{"compound": "distrontium ruthenate (Sr2RuO4)", "space_group": "Pbam, no. 55", "method": "a learned potential, on slabs that it relaxed and DFT didn't", "area-weighted surface energy of the Wulff shape (MLIP-relaxed slabs, no DFT relaxation) [J m-2]": 0.99, "area fraction of the dominant facet family in the Wulff shape (MLIP-relaxed slabs, no DFT relaxation) [%]": 52, "equilibrium morphology flatness from MLFF-optimised slabs without DFT re-optimisation": 1.01, "Wulff shape elongation (MLIP-relaxed slabs, no DFT relaxation)": 1.75, "sphericity Ψ of the Wulff construction from slabs optimized with a machine-learned interatomic potential and not with DFT": 0.88}
{"compound": "ordered In0.75Al0.25P", "space_group": "P-43m, no. 215", "method": "r²SCAN+rVV10", "crystal density [g/cm3]": 4.27, "E_compound − E_competing phases [meV atom⁻¹]": 9, "atomization energy per atom [eV atom⁻¹]": 3.67}
{"compound": "Pb3HfO8", "space_group": "C2/c, no. 15", "method": "DFT-r2SCAN", "remark": "no self-trapped carrier was found", "EST (electron) [eV]": 0.00}
{"compound": "Pt3Au2Hg2Cd4", "space_group": "Cmmm, no. 65", "method": "DFT-r2SCAN", "formation energy from the elements [eV atom⁻¹]": -0.2}